Calculated properties

According to PBEsol, hexagonal Y3Pd3Ag2 [P6_3/mcm, No. 193] has a density of states within about 0.4 eV of the Fermi level of 0.635 states/eV per atom, an elastic constant C11 of 121.5 GPa, an elastic constant C12 of 62.72 GPa, an elastic constant C13 of 48.00 GPa, an elastic constant C33 of 143.5 GPa and an elastic constant C44 of -4.81 GPa. At the MGGAC level, RuCu2Al6 [P-3m1] shows a density of states within about 0.4 eV of the Fermi level of 0.367 states/eV per atom. At the HSE06 level, Zr on the Sc site in tetragonal RbScO2 [I-42d, No. 122] (substitution level 1/8) shows a calculated widest gap near the Fermi level of 4.726 eV and a calculated gap between filled and empty levels of 0.000 eV. According to r²SCAN, O on the C site (next to 3 Ta and 3 Zr) in monoclinic Zr2Ta2WC5 [C2/m, No. 12] (substitution level 1/15) has a lattice constant a of 5.557 Å, a lattice constant b of 3.208 Å, a lattice constant c of 13.18 Å, a mean distance from the doped site to its 6 nearest neighbours of 2.397 Å and a change in volume per atom of 0.203 %. According to PBEsol, TiIn7As5Sb3 [Cm] (middle pair) (remark: doubtful: the moment doesn't fit the electron count, so bands are partly filled on this k-mesh) has a net spin moment of the cell of 1.778 μB and a largest spin moment on one atom of 0.672 μB. According to HSE06, a (110)-oriented surface of monoclinic Mg2PdAu8 [C2/m, No. 12] (film thickness 7.8 Å) has a density of states within about 0.2 eV of the Fermi level of 0.248 states/eV per atom. According to vdW-DF-cx, Cd on the Li site in orthorhombic Rb2LiAs [Cmcm, No. 63] (substitution level 1/8) has a calculated widest gap near the Fermi level of 0.543 eV and a calculated gap between filled and empty levels of 0.000 eV. At the LDA level, a neutral Ti vacancy defect in tetragonal YTi2Al4 [I4/mmm, No. 139] (28-atom supercell, referenced to the pure elements) (remark: doubtful: it includes the strain energy of another functional's geometry) shows a formation energy of 2.7 eV. At the r2SCAN+D3(BJ) level, a neutral native Te interstitial in triclinic Hf3Sn2Se5Te5 [P1, No. 1] (30 atoms per supercell) shows a density of states within about 0.4 eV of the Fermi level of 0.261 states/eV per atom. According to PBEsol, a (010)-oriented surface of monoclinic Zr2Pt2Ga [C2/c, No. 15] (film thickness 8.4 Å) has a work function of 3.8 eV. At the PBEsol level, Ge on the Mg site in antifluorite Mg2C (substitution level 1/32) (remark: doubtful: the moment doesn't fit the electron count, so bands are partly filled on this k-mesh) shows a net spin moment of the cell of 0.917 μB and a largest spin moment on one atom of 0.009 μB. According to LDA, Ta on the Nb site in hexagonal NiNbP2 [P6_3/mmc, No. 194] (substitution level 1/8) has a substitution energy of 0.2 eV.